First-principles data

## a-InGaZnO (In:Ga:Zn = 1:3:2), In atom (with a share of the trapped electrons; neighbours O at 2.07, 2.19 and 2.20 Å; nearest metal Ga at 2.54 Å; 2.72 Å from the defect) at interstitial H (charge -1; as a hydroxyl; nearest metals Ga at 2.4 Å, Ga at 2.7 Å, Ga at 2.7 Å, In at 2.7 Å and In at 2.8 Å)
r²SCAN ΔSCF results
remark: not checked against measurements; a learned potential made the glass; metals trap two of the electrons, and in HSE06 such forms are almost never as stable as charge +1; without the cell's charged background, about 0.2 eV higher per unit of positive charge
In 3d BE shift vs. mean In BE of the defect-free film: -0.13 eV